Computed values

When the reaction O-H* + HfCp2Cl2 → O-Hf(C5H5)2Cl* + HCl (HfCp2Cl2 = dichlorobis(cyclopentadienyl)hafnium) at a full inhibitor layer of (dimethylamino)trimethylsilane (bound by SiMe3(NMe2) + H* → SiC3H9* + C2H7N; 2.8 per nm²), less one molecule per cell, on a-SiO$_{2}$ slab with 4.1 surface OH per nm² (1.45 nm² surface unit cell, gas-phase pressure of 10 Pa) is calculated with transition-state theory on r²SCAN+rVV10 (remark: not checked against measurements; one patch of a glass that a learned potential made; the slab has a lower form; with estimated vibrations), the log10 of the rate constant of desorption of the gaseous product in s⁻¹ (250 °C) is 12.5 and the log10 of the reaction probability per collision (250 °C) is -12.6.